Simulation summary

compound & system & theory & remark & thermodynamic charge-state transition energy (+2/0) from the top of the silicon valence band [eV] \\
\hline
V_O near the interfaces of a HfO2/SiO2 bilayer on Si(001) & 2.8 Å into the amorphous HfO2 from interface 3, the second interface of SiO2 with HfO2, at a site bonded to 4 Hf & TASK & one site in one model; the defect moves or rebonds away from this site; a lower structure may be missing; the same calculation in HSE06 missed its lab check & 0.56 \\